Calculated properties

According to hybrid DFT (HSE06), the (001) surface of Ta5W6Mo (space group Immm) (t_film = 20.3 Å) has a density of electronic states g(E) within roughly 0.2 eV on either side of the Fermi level of 0.544 states/eV per atom. At the hybrid DFT (HSE06) level, La2PtAl (space group R3m) shows a density of electronic states g(E) within roughly 0.2 eV on either side of the Fermi level of 0.747 states/eV per atom and a mean carrier speed at the Fermi energy of 3.507 10⁵ m/s.